Simulation summary

Ti4Co5Al (space group P4/mmm) by DFT (r2SCAN) => dNN(Ti–Co) 2.52 angstrom, dNN(Co–Al) 2.55 angstrom